Calculated properties

We ran r2SCAN meta-GGA on rhombohedral BaPt3 (#166) and found that its permittivity at 633 nm (ε1) is -3.9 and its permittivity at 633 nm (ε2) is 9.1.
When monoclinic Sr2Pt2Si (#15) is calculated with r2SCAN meta-GGA, the permittivity at 633 nm (ε1) is 1.8 and the permittivity at 633 nm (ε2) is 15.
We ran r2SCAN meta-GGA on cubic ScPdPtIn (#216) and found that its permittivity at 633 nm (ε1) is -6.1 and its permittivity at 633 nm (ε2) is 7.2.
We ran r2SCAN meta-GGA on FePt2 (Cmcm) and found that its permittivity at 633 nm (ε1) is -8.0 and its permittivity at 633 nm (ε2) is 32.
We ran r2SCAN meta-GGA on SrY3Fe (Pm-3m) and found that its permittivity at 633 nm (ε1) is -2.4 and its permittivity at 633 nm (ε2) is 15.
We ran r2SCAN meta-GGA on orthorhombic Ta2Nb3B6 (#65) and found that its permittivity at 633 nm (ε1) is -0.74 and its permittivity at 633 nm (ε2) is 20.
We ran r2SCAN meta-GGA on monoclinic PdCuSb4 (#14) and found that its permittivity at 633 nm (ε1) is -7.4 and its permittivity at 633 nm (ε2) is 32.
When rhombohedral Sc3Fe7B2 (#166) is calculated with r2SCAN meta-GGA, the permittivity at 633 nm (ε1) is -3.5 and the permittivity at 633 nm (ε2) is 21.
When Sr4Ta3VO12 (Im-3m) is calculated with r²SCAN+U, the permittivity at 633 nm (ε1) is -0.82 and the permittivity at 633 nm (ε2) is 1.3.
When tetragonal Rh2IrPt (#123) is calculated with r2SCAN meta-GGA, the permittivity at 633 nm (ε1) is -33 and the permittivity at 633 nm (ε2) is 32.
We ran r2SCAN meta-GGA on CaPd4Sb2 (P42/mnm) and found that its permittivity at 633 nm (ε1) is -6.5 and its permittivity at 633 nm (ε2) is 13.
We ran r2SCAN meta-GGA on tetragonal Sr2Pd3Ge4Si (#115) and found that its permittivity at 633 nm (ε1) is -6.6 and its permittivity at 633 nm (ε2) is 13.
We ran r2SCAN meta-GGA on Ti5Ir4Cu (P4/mmm) and found that its permittivity at 633 nm (ε1) is 5.6 and its permittivity at 633 nm (ε2) is 12.
We ran r2SCAN meta-GGA on rhombohedral YMgAu4Al2 (#166) and found that its permittivity at 633 nm (ε1) is -13 and its permittivity at 633 nm (ε2) is 12.
When tetragonal SrCu4Zn4 (#87) is calculated with r2SCAN meta-GGA, the permittivity at 633 nm (ε1) is -13 and the permittivity at 633 nm (ε2) is 9.8.
We ran r2SCAN meta-GGA on orthorhombic DyZn2 (#74) and found that its permittivity at 633 nm (ε1) is -6.7 and its permittivity at 633 nm (ε2) is 13.
When monoclinic LaMg11In (#12) is calculated with r2SCAN meta-GGA, the permittivity at 633 nm (ε1) is -22 and the permittivity at 633 nm (ε2) is 21.
We ran r2SCAN meta-GGA on hexagonal Sr2Mg6Si3 (#189) and found that its permittivity at 633 nm (ε1) is 10 and its permittivity at 633 nm (ε2) is 17.
When HfNb2Al (P21/m) is calculated with r2SCAN meta-GGA, the permittivity at 633 nm (ε1) is -4.0 and the permittivity at 633 nm (ε2) is 24.
When trigonal Bi2SbSe3 (#164) is calculated with r²SCAN+rVV10, the permittivity at 633 nm (ε1) is 25 and the permittivity at 633 nm (ε2) is 13.
When monoclinic ZrPd8Sn2 (#12) is calculated with r2SCAN meta-GGA, the permittivity at 633 nm (ε1) is 2.5 and the permittivity at 633 nm (ε2) is 23.
When orthorhombic Hf6ZrAl (#38) is calculated with r2SCAN meta-GGA, the permittivity at 633 nm (ε1) is -6.2 and the permittivity at 633 nm (ε2) is 23.
When hexagonal ZrZn5 (#191) is calculated with r2SCAN meta-GGA, the permittivity at 633 nm (ε1) is 5.4 and the permittivity at 633 nm (ε2) is 24.
We ran r²SCAN+rVV10 on orthorhombic TaNiS5 (#63) and found that its permittivity at 633 nm (ε1) is 4.6 and its permittivity at 633 nm (ε2) is 13.